Calculated properties

formula & method & remark & result \\
\hline
O/Ni(111) & r2SCAN (VASP, four layers) & - & O adsorption energy at 1/4 ML coverage -2.59 eV; differential O chemisorption energy (1/4 → 1/2 ML) -1.60 eV; differential O adsorption energy from 1/2 to 1 ML 0.0254 eV; perpendicular O vibrational frequency at 1/4 ML 527 cm^-1 \\
oxygen adsorbed on Pd(111) strained by +1.5% & PET-MAD (a learned potential) & - & O adsorption energy at 1/4 ML coverage -2.33 eV; differential O chemisorption energy (1/4 → 1/2 ML) -1.71 eV; differential O adsorption energy from 1/2 to 1 ML -0.362 eV; perpendicular O vibrational frequency at 1/4 ML 449 cm^-1 \\
oxygen adsorbed on Al(111) strained by -1.3% & PET-MAD (a learned potential) & - & O adsorption energy at 1/4 ML coverage -5.41 eV; differential O chemisorption energy (1/4 → 1/2 ML) -5.60 eV; differential O adsorption energy from 1/2 to 1 ML -5.94 eV; perpendicular O vibrational frequency at 1/4 ML 409 cm^-1 \\
oxygen on Rh(111) at +1% strain & the mean of r2SCAN and BEEF-vdW & - & O adsorption energy at 1/4 ML coverage -1.96 eV; differential O chemisorption energy (1/4 → 1/2 ML) -1.61 eV; differential O adsorption energy from 1/2 to 1 ML -0.827 eV; work function change at 1/4 ML 0.55 eV; perpendicular O vibrational frequency at 1/4 ML 454 cm^-1; E(swapped) − E(unswapped) for the top two layers under oxygen 0.00 eV atom⁻¹ \\
+3.6%-strained Ni/Cu/Co(0001) surface (one Ni layer) with adsorbed oxygen & the mean of r2SCAN and BEEF-vdW & - & O adsorption energy at 1/4 ML coverage -2.78 eV; differential O chemisorption energy (1/4 → 1/2 ML) -1.85 eV; differential O adsorption energy from 1/2 to 1 ML -0.342 eV; perpendicular O vibrational frequency at 1/4 ML 465 cm^-1; E(swapped) − E(unswapped) for the top two layers under oxygen 0.26 eV atom⁻¹ \\
oxygen adsorbed on a single atomic layer of lithium on titanium (0001) & PET-MAD (a learned potential) & - & O adsorption energy at 1/4 ML coverage -7.05 eV; differential O chemisorption energy (1/4 → 1/2 ML) -7.19 eV; differential O adsorption energy from 1/2 to 1 ML -7.01 eV; perpendicular O vibrational frequency at 1/4 ML 372 cm^-1 \\
O/Cu(111) & BEEF-vdW (VASP, free layers: 2, k points: 12, layers: 4) & - & O adsorption energy at 1/4 ML coverage -1.39 eV; differential O chemisorption energy (1/4 → 1/2 ML) -0.116 eV; work function change at 1/4 ML 1.05 eV \\
oxygen adsorbed on Y(0001) strained by -4% & PET-MAD (a learned potential) & - & O adsorption energy at 1/4 ML coverage -7.21 eV; differential O chemisorption energy (1/4 → 1/2 ML) -7.06 eV; differential O adsorption energy from 1/2 to 1 ML -7.32 eV; perpendicular O vibrational frequency at 1/4 ML 371 cm^-1 \\
oxygen on a monolayer of Be on Ni on Be(0001) at +10.5% strain & PET-MAD (a learned potential) & - & O adsorption energy at 1/4 ML coverage -5.75 eV; differential O chemisorption energy (1/4 → 1/2 ML) -6.17 eV; differential O adsorption energy from 1/2 to 1 ML -6.12 eV; perpendicular O vibrational frequency at 1/4 ML 435 cm^-1 \\
oxygen on a monolayer of Ni on Cu on Ni(111) at +4.8% strain & the mean of r2SCAN and BEEF-vdW & - & O adsorption energy at 1/4 ML coverage -2.82 eV; differential O chemisorption energy (1/4 → 1/2 ML) -1.96 eV; differential O adsorption energy from 1/2 to 1 ML -0.457 eV; perpendicular O vibrational frequency at 1/4 ML 455 cm^-1; E(swapped) − E(unswapped) for the top two layers under oxygen 0.38 eV atom⁻¹ \\
oxygen on Ir(111) at +0.8% strain & PET-MAD (a learned potential) & - & O adsorption energy at 1/4 ML coverage -2.78 eV; differential O chemisorption energy (1/4 → 1/2 ML) -2.43 eV; differential O adsorption energy from 1/2 to 1 ML -1.24 eV; perpendicular O vibrational frequency at 1/4 ML 466 cm^-1 \\
O/Zn/Zn/Re(0001) at +3% strain & PET-MAD (a learned potential) & - & O adsorption energy at 1/4 ML coverage -3.51 eV; differential O chemisorption energy (1/4 → 1/2 ML) -3.53 eV; differential O adsorption energy from 1/2 to 1 ML -1.34 eV; perpendicular O vibrational frequency at 1/4 ML 207 cm^-1 \\
oxygen adsorbed on Hf(0001) strained by +2% & the mean of r2SCAN and BEEF-vdW & - & O adsorption energy at 1/4 ML coverage -6.29 eV; differential O chemisorption energy (1/4 → 1/2 ML) -6.12 eV; differential O adsorption energy from 1/2 to 1 ML -5.40 eV; perpendicular O vibrational frequency at 1/4 ML 424 cm^-1; E(swapped) − E(unswapped) for the top two layers under oxygen 0.00 eV atom⁻¹ \\
O/Ta(110) & the mean of r2SCAN and BEEF-vdW & - & O adsorption energy at 1/4 ML coverage -5.02 eV; differential O chemisorption energy (1/4 → 1/2 ML) -4.86 eV; differential O adsorption energy from 1/2 to 1 ML -4.05 eV; work function change at 1/4 ML -0.35 eV; perpendicular O vibrational frequency at 1/4 ML 477 cm^-1; E(swapped) − E(unswapped) for the top two layers under oxygen 0.00 eV atom⁻¹ \\
oxygen adsorbed on Be(0001) strained by -0.8% & the mean of r2SCAN and BEEF-vdW & the structure didn't stay intact & O adsorption energy at 1/4 ML coverage -3.88 eV; differential O chemisorption energy (1/4 → 1/2 ML) -3.59 eV; differential O adsorption energy from 1/2 to 1 ML -1.12 eV; perpendicular O vibrational frequency at 1/4 ML 500 cm^-1; E(swapped) − E(unswapped) for the top two layers under oxygen 0.00 eV atom⁻¹ \\
oxygen adsorbed on Fe(110) strained by +2% & the mean of r2SCAN and BEEF-vdW & - & O adsorption energy at 1/4 ML coverage -3.45 eV; differential O chemisorption energy (1/4 → 1/2 ML) -2.37 eV; differential O adsorption energy from 1/2 to 1 ML -1.43 eV; work function change at 1/4 ML 0.56 eV; perpendicular O vibrational frequency at 1/4 ML 465 cm^-1; E(swapped) − E(unswapped) for the top two layers under oxygen 0.00 eV atom⁻¹ \\